Calculated properties

| Compound | Space group | System | Theory | Remark | Result |
|---|---|---|---|---|---|
| orthorhombic SiSe₂ | No. 72 | B_{Si} | r2SCAN+rVV10 with HSE06 band edges | - | unpaired-electron count n_unp at a net charge of 0 1; unpaired-electron count n_unp at a net charge of -1 0.00 |
| polar orthorhombic HfO₂ | - | diffusion of interstitial Ti, charge state +2, unpaired electrons: 2 | r²SCAN | r2SCAN's barrier changed by +0.40 eV from the smaller supercell to the larger, so it may not be converged in the cell's size; If the spin changes on the way, to 0 unpaired electrons, the barrier in r2SCAN could be as low as 2.57 eV | E_mig along [0 0 1] 2.77 eV; upper-bound migration energy Em parallel to the (0 1 0) plane 3.11 eV; migration barrier ΔEm in all three dimensions (upper limit) 3.32 eV |
| ordered Mg₀.₂₅Zn₀.₇₅S | No. 6 | (0 0 1) face, ZnS termination above ZnS and MgS, from the bulk band edges | r²SCAN | - | EA 3.51 eV |
| Al₃Au₂IrZr₂Hf | No. 38 | (0 1 1) face, Al termination above ZrIrAl, Al, Au and Hf and, on the other side, Au termination above Zr | r²SCAN | - | average surface formation energy 1.93 J/m²; half the trace of the mean surface stress tensor (tensile positive) 1.4 N/m |
| Sn₂Ag₃Ge₃P₆ | No. 217 | V_{Ag}, in the growth limit that most favours this defect | r2SCAN with HSE06 band edges | - | ΔEf(q = 0) with the Fermi energy at the VBM 0.31 eV; ΔEf(q = -1) with the Fermi energy at the VBM 0.34 eV |
| ZrP₂S₇ | No. 70 | (1 0 0) face, S termination above S and S, from the bulk band edges | r2SCAN+rVV10 | - | ionization potential 6.52 eV |
| GaLaTeO₆ | No. 163 | (101̄1) face, half a layer of La termination above O, from the bulk band edges | r²SCAN | - | EA 2.53 eV |
| NbS | No. 187 | - | r²SCAN | - | E_form -1.07 eV/atom |